Computed values

formula & symmetry & functional & remark & heat of formation [eV/atom] \\
\hline
La$_2$Si$_2$O$_7$ & P2$_1$, no. 4 & SevenNet-0 (machine-learned potential) & - & -3.1 \\
CrNi6P & P4/mmm & GGA-PBEsol & - & -0.2 \\
Ta$_4$ZnGaC$_2$ & P$\bar{6}$m2, no. 187 & DFT-LDA & doubtful: it includes the strain energy of another functional's geometry & -0.5 \\
ordered Cd$_{0.5}$Hg$_{0.5}$SnSe$_2$ & P2/m, no. 10 & MS-B86bl & doubtful: it includes the strain energy of another functional's geometry & -0.3 \\
VCr$_2$ & P2$_1$/m, no. 11 & rMS-RPBEl & doubtful: it includes the strain energy of another functional's geometry & 0.0 \\
Rb$_2$Pb$_3$Te$_5$ & C2/m, no. 12 & PET-MAD-S 1.6 (machine-learned potential) & - & -0.7 \\
TiV$_3$Mn$_4$ & Fmmm, no. 69 & MS-B86bl & doubtful: it includes the strain energy of another functional's geometry & -0.3 \\
ordered Mg$_{0.2}$Cd$_{0.8}$S$_{0.6}$Se$_{0.4}$ & C2/m, no. 12 & r²SCAN & - & -0.8 \\
CaIr$_2$In$_7$ & I4/mmm, no. 139 & GGA-PBEsol & - & -0.3 \\
W$_2$TiMoS$_8$ & P3m1, no. 156 & DFT-LDA & - & -1.1 \\
LaY$_3$Ag$_2$ & P4/mmm, no. 123 & PBEsol+SOC & - & -0.2 \\
Au2InBi2 & P63/mmc & BLYP & doubtful: it includes the strain energy of another functional's geometry & 0.0 \\
SrMg$_2$P$_2$O$_8$ & R3m, no. 160 & HSE & - & -2.7 \\
In$_2$Ga$_4$Te$_5$Se & Cm, no. 8 & OFR2 & doubtful: it includes the strain energy of another functional's geometry & -0.4 \\
GdCuSi & P4/nmm, no. 129 & PET-OMat-S (machine-learned potential) & - & -0.6 \\
LaZnGe & P63/mmc & optB88-vdW & - & -0.7 \\